- M'-LuO4Ta, T = 600 K: r²SCAN frequency ω at which the normalized cumulative κL reaches 50% 74 cm-1, frequency ω at which the normalized cumulative κL reaches 90% 480 cm-1
- K2Mn3V2O8(CO3) (P63/m), at 300 K: r2SCAN+U frequency at which the normalised accumulated lattice thermal conductivity for 100 nm crystallites reaches 50% 65 cm-1, frequency at which the normalised accumulated lattice thermal conductivity for 100 nm crystallites reaches 90% 202 cm-1
- Ba4ZrTi3O12 (I4mm), electrons: HSE06 + SOC thermoelectric power (TEP) at 600 K with doping of 1e+18 per cubic centimetre -610 μV K⁻¹, thermoelectric power (TEP) at 600 K with doping of 1e+19 per cubic centimetre -413 μV K⁻¹, thermoelectric power (TEP) at 600 K with doping of 1e+20 per cubic centimetre -227 μV K⁻¹, thermoelectric power (TEP) at 600 K with doping of 1e+21 per cubic centimetre -104 μV K⁻¹
- tetragonal N4TaTi4 (I4/m): r²SCAN averaged Ti self-IFC 222 N/m, averaged Ta self-IFC 277 N/m, averaged N self-IFC 253 N/m
- triclinic FeIn2Se3Te (P1), T = 600 K: r2SCAN+rVV10 median mean free path (MFP) of heat-conducting phonons 26 nm, median vg (heat carriers) 1.8 km s⁻¹, κ-weighted median phonon relaxation time 14 ps
- triclinic N3Sr2W (P-1): r²SCAN rms displacement of N along the a axis at 298 K 0.111 angstrom, √⟨u_b²⟩ of N at 298 K 0.099 angstrom, u_rms,∥c(N, 298 K) 0.100 angstrom
- triclinic MgO7Se2 (P-1): r²SCAN frequency of the strongest IR mode 658 cm-1, integrated intensity of the strongest infrared absorption band 591 km/mol, IR intensity summed over all modes 4255 km/mol, highest LO frequency of the IR-active modes 1024 cm-1
- In2TeSe4 (I4/m), at 600 K: r2SCAN+rVV10 size of cubic forces relative to harmonic forces in per cent for classical thermal motion 26, percentage contribution of four-phonon processes to the scattering of heat-carrying phonons 18, percentage of lattice thermal conductivity from wave-like tunnelling 7
- orthorhombic Ag2GeSeTe2 (Cmc2_1), p-type carriers: r2SCAN + SOC (remark: The undoped crystal's own electrons and holes change the coefficient by 10 μV/K or more up to 10¹⁸ per cm³ at 300 K, up to 10¹⁹ at 600 K and up to 10²⁰ at 900 K, and the second set's often at heavier doping and lower temperature too. Those values, of which some even have their sign reversed, hang on the gap, and on giving electrons and holes the same relaxation time. r2SCAN usually makes a gap too narrow. HSE06 gives these bands a gap of 0.53 eV) thermoelectric power (TEP) at 600 K with doping of 1e+18 per cubic centimetre -109 μV K⁻¹, thermoelectric power (TEP) at 600 K with doping of 1e+19 per cubic centimetre 79 μV K⁻¹, thermoelectric power (TEP) at 600 K with doping of 1e+20 per cubic centimetre 250 μV K⁻¹, thermoelectric power (TEP) at 600 K with doping of 1e+21 per cubic centimetre 83 μV K⁻¹
- trigonal AlBiO6Te (P312), p-type carriers: HSE06 + SOC thermoelectric power (TEP) at 900 K with doping of 1e+18 per cubic centimetre 665 μV K⁻¹, thermoelectric power (TEP) at 900 K with doping of 1e+19 per cubic centimetre 467 μV K⁻¹, thermoelectric power (TEP) at 900 K with doping of 1e+20 per cubic centimetre 277 μV K⁻¹, thermoelectric power (TEP) at 900 K with doping of 1e+21 per cubic centimetre 135 μV K⁻¹
- KLi3B4O8 (R-3), at 300 K: r²SCAN frequency at which the normalised accumulated lattice thermal conductivity for 100 nm crystallites reaches 50% 60 cm-1, frequency at which the normalised accumulated lattice thermal conductivity for 100 nm crystallites reaches 90% 149 cm-1
- Ag2CdGeS4 (I-42m): r²SCAN per-axis rms displacement of Ag atoms from equilibrium at 0 K 0.058 angstrom, per-axis rms displacement of Cd atoms from equilibrium at 0 K 0.048 angstrom, per-axis rms displacement of Ge atoms from equilibrium at 0 K 0.042 angstrom, per-axis rms displacement of S atoms from equilibrium at 0 K 0.055 angstrom
- KNiH9C2O10 (P-1): r2SCAN+U (remark: has imaginary modes; without LO-TO splitting) highest phonon wavenumber at q = 0 (without LO–TO splitting) 3530 cm-1
- rhombohedral O12PtY6 (R-3): r²SCAN phonon contribution to the Helmholtz free energy (T = 50 K) 60 meV atom⁻¹, phonon contribution to the Helmholtz free energy (T = 100 K) 58 meV atom⁻¹, phonon contribution to the Helmholtz free energy (T = 200 K) 49 meV atom⁻¹, phonon contribution to the Helmholtz free energy (T = 298 K) 32 meV atom⁻¹, phonon contribution to the Helmholtz free energy (T = 600 K) -59 meV atom⁻¹, phonon contribution to the Helmholtz free energy (T = 1000 K) -235 meV atom⁻¹
- Sr3ScIrO6 (R-3c), at 300 K: r²SCAN lattice component of thermal conductivity (κl) 6.3 W/m·K, κ_lat without phonon-isotope scattering 6.3 W/m·K, lattice thermal conductivity κL for 100 nm grains 4.6 W/m·K, thermal diffusivity α (lattice only) 2.5 mm²/s, isochoric heat capacity Cv 2.48 MJ/(m³ K), heat-capacity-weighted anharmonic linewidth-to-frequency ratio in percent 1.5
- monoclinic Ga4O8Si (C2/m): r²SCAN electron Fröhlich coupling constant 1.46, electron polaron binding energy Ep 118 meV, electron polaron effective mass 0.42 m0, hole Fröhlich parameter αh 6.41, effective LO phonon energy ħω_LO 80 meV
- 3R-CuInO2, p-type carriers: PBEsol on HSE06 bands (remark: The power factor isn't converged with the carriers' mesh of wavevectors) μ_drift (∥ a, 300 K) 14 cm²/(V s), drift mobility along the c axis at 300 K 2.4 cm²/(V s)
- PtAg7 (Fm-3m): r²SCAN ħΩ_p 6.4 eV, rms Fermi velocity √⟨v_F²⟩ 1.14 ×10⁶ m/s, electron–phonon coupling-weighted log-average phonon energy ħω_log 12 meV, Allen–Dynes root-mean-square phonon frequency ω2 14 meV, EPC constant λ × second moment of the phonon energy ⟨ω²⟩ 18 meV², phonon energy at which the cumulative electron-phonon coupling λ(ω) reaches half its total 13 meV
- tetragonal AlBiPt2Zr2 (I-42d): r²SCAN u_rms,∥c(Zr, 298 K) 0.064 angstrom, root-mean-square displacement of zirconium perpendicular to the c axis at 298 K 0.066 angstrom, u_rms,∥c(Pt, 298 K) 0.068 angstrom, root-mean-square displacement of platinum perpendicular to the c axis at 298 K 0.067 angstrom, u_rms,∥c(Al, 298 K) 0.075 angstrom, root-mean-square displacement of aluminum perpendicular to the c axis at 298 K 0.077 angstrom
- monoclinic O4Ru (C2/c): r2SCAN+rVV10 calculated band-gap energy 2.62 eV
- tetragonal As2Mg4O (I4/mmm): r²SCAN u_rms,∥c(Mg, 298 K) 0.105 angstrom, root-mean-square displacement of magnesium perpendicular to the c axis at 298 K 0.108 angstrom, u_rms,∥c(As, 298 K) 0.077 angstrom, root-mean-square displacement of arsenic perpendicular to the c axis at 298 K 0.086 angstrom, u_rms,∥c(O, 298 K) 0.153 angstrom, root-mean-square displacement of oxygen perpendicular to the c axis at 298 K 0.071 angstrom
- tetragonal As4BeMgSi2 (I-4): r²SCAN per-axis rms displacement of Mg atoms from equilibrium at 298 K 0.103 angstrom, per-axis rms displacement of Be atoms from equilibrium at 298 K 0.102 angstrom, per-axis rms displacement of Si atoms from equilibrium at 298 K 0.084 angstrom, per-axis rms displacement of As atoms from equilibrium at 298 K 0.085 angstrom
- trigonal CaCd2P2 (P-3m1), p-type carriers: r2SCAN + SOC thermoelectric power (TEP) at 600 K with doping of 1e+18 per cubic centimetre 611 μV K⁻¹, thermoelectric power (TEP) at 600 K with doping of 1e+19 per cubic centimetre 414 μV K⁻¹, thermoelectric power (TEP) at 600 K with doping of 1e+20 per cubic centimetre 225 μV K⁻¹, thermoelectric power (TEP) at 600 K with doping of 1e+21 per cubic centimetre 72 μV K⁻¹
- orthorhombic AsPrS (Pnma), n-type conduction: r2SCAN + SOC (remark: The undoped crystal's own electrons and holes change the coefficient by 10 μV/K or more up to 10¹⁸ per cm³ at 300 K, up to 10¹⁹ at 600 K and up to 10²⁰ at 900 K, and the second set's often at heavier doping and lower temperature too. Those values hang on the gap, and on giving electrons and holes the same relaxation time. r2SCAN usually makes a gap too narrow. In the DFT code and without spin-orbit coupling, HSE06 gives these bands a gap of 0.05 eV) thermoelectric power (TEP) at 300 K with doping of 1e+18 per cubic centimetre -155 μV K⁻¹, thermoelectric power (TEP) at 300 K with doping of 1e+19 per cubic centimetre -172 μV K⁻¹, thermoelectric power (TEP) at 300 K with doping of 1e+20 per cubic centimetre -56 μV K⁻¹, thermoelectric power (TEP) at 300 K with doping of 1e+21 per cubic centimetre -17 μV K⁻¹